{"formula": "NNd₅Se₄", "sg": "P1̄, #2", "case": "(110) surface", "xc": "r²SCAN", "surface formation energy [J/m²]": 0.6}
{"formula": "MgUHf22O24N16", "sg": "Pm", "case": "(010) surface", "xc": "r²SCAN", "surface formation energy [J/m²]": 1.3}